DFT results

Q: What does ωB97M-V on a saddle from the learned potential OrbMol-v2 give for the gas-phase oxidative addition of CH₄ to Pt(CH₃)₂ to form PtH(CH₃)₃ (remark: not checked against measurements; DFT didn't confirm this saddle)?
A: The electronic energy change from the separated reactants to the transition structure on the singlet potential energy surface is 64.2 kJ/mol.